Ba2AuAs (space group Fm-3m) was studied in HSE06 (remark: without LO-TO splitting), where its top optical phonon equals 99 cm-1. Within HSE06, MgCdZn2Se2S2 (space group C2) (-2.25% biaxial strain in the (001) plane) (remark: without LO-TO splitting) is found to have a top optical phonon of 367 cm-1.